Computed values

Q: What does PET-OMat-S (machine-learned potential) give for tetragonal RhTiZr₂ (P4/mmm) (remark: without LO-TO splitting)?
A: The highest-frequency Γ mode without LO–TO splitting is 229 1/cm.

Q: What does GGA-PBEsol give for trigonal Cu₃Te₂ (P3̄m1)?
A: The volume per atom is 19 Å3/atom.

Task: estimate the GGA-PBEsol result for orthorhombic N₂ScY (Pmmn) (ε_biax = +1.5% in the (001) plane) (remark: without LO-TO splitting).
Answer: highest-frequency Γ mode without LO–TO splitting 568 1/cm

Task: estimate the HSE result for orthorhombic Mg₂OS (Cmmm).
Answer: calculated band gap E_g 3.3 eV

Task: estimate the r²SCAN result for trigonal MgSb₂Zn₂ (P3̄m1) (remark: without LO-TO splitting).
Answer: highest-frequency Γ mode without LO–TO splitting 200 1/cm

Q: What does r²SCAN give for rhombohedral SrPbF₆ (strontium hexafluoroplumbate(IV)) (R3̄)?
A: The lowest optical-branch frequency at the BZ center (negative for an imaginary mode) is 58.79 1/cm, the mean electronic dielectric constant ε_∞ is 1.999, the directionally averaged long-wavelength refractive index is 1.414 and the birefringence (n_e − n_o) is 0.008.

Task: estimate the SevenNet-l3i5 (machine-learned potential) result for rhombohedral BaIn₂O₆Sn (R3).
Answer: volume per atom 15 Å3/atom

Task: estimate the r²SCAN result for triclinic AlGa₃Te₆ (P1).
Answer: direction-averaged hole mass m_h (harmonic mean) 0.410 m₀